With PET-OMat-S (machine-learned potential), we obtain for Hf$_2$MoGe$_2$ (P4/mbm, No. 127) a volume of 17.6 A^3/atom.
Calculations on the point defect Se$_\text{S}$ (site 3 of 5) in Sn$_4$PtS$_{10}$ (P$\bar{3}$m1, No. 164) (1 in 30) with r2SCAN+D3(BJ) yield a calculated maximum gap around the Fermi energy of 1.065 eV and a calculated E$_{LUMO}$ − E$_{HOMO}$ of 1.065 eV.
Calculations on Ca$_2$Mg$_5$Y (I4/mmm, No. 139) with PBEsol (remark: without LO-TO splitting) yield an ω$_{max}$(Γ) of 222 cm^-1.
Calculations on Na substituting for Ga in zinc-blende GaSb (F-43m) (1 in 16) with PBEsol yield an energy of substitution of 1.54 eV.
Calculations on the neutral point defect V$_\text{Si}$ in Ni$_5$Ga$_2$Si (I4/mmm, No. 139) (32-atom cell) with r2SCAN yield a mean outward relaxation of the nearest neighbours around the defect of 0.013 Å and a largest displacement of a host atom of 0.098 Å.
With PBEsol, we obtain for the point defect Cd$_\text{Au}$ in Zr$_2$AuAl$_2$ (C2/m, No. 12) (1 in 6) an energy of substitution of 1.32 eV.
Calculations on Zr$_8$In$_4$Al$_3$Ga (I4/mmm, No. 139) with PBEsol yield a formation energy of -0.45 eV/atom.
With r2SCAN+SOC, we obtain for the (010) facet of Ba$_2$Au$_2$Sn (Immm, No. 71) (9.6 Å film) a vacuum work function of 3.30 eV.